Compound; Symmetry; Method; Remark; Result
4H-SiC grown at T = 1425 °C with anion share 0.8 and doped with Al to 10^17 cm^-3; -; VASP (PBEsol with hybrid band edges); in holes, at the solubility limit; log10 doping limit (cm⁻³) 16.63
10^19.62 cm⁻³ Li-doped SnSe from growth at 283 °C and anion share 1; -; our DFT code (r²SCAN); -; "log10 of the hole concentration in cm⁻³ 19.64; log10 of the solid solubility limit in atoms/cm³ 19.44; dopant chemical potential relative to saturation 0.0396 eV"
GaP, doped with 10^18.95 cm⁻³ Be and 10^17.3 cm⁻³ S, grown at 1000 °C with anion share 0; -; VASP (PBEsol); -; "log10 of the hole concentration in cm⁻³ 18.94; acceptor level above the valence band maximum 0.0392 eV; log10 of the compensating charge concentration in cm⁻³ 17.26; dopant chemical potential relative to saturation -0.382 eV"
MgNb2B5; R-3m; DFT-r2SCAN; -; "mass per unit volume 5.44 g/cm3; energy relative to the most stable decomposition products 39 meV/atom; cohesion energy 6.30 eV per atom; electronic density of states at the Fermi level N(E_F) 0.29 per eV per atom"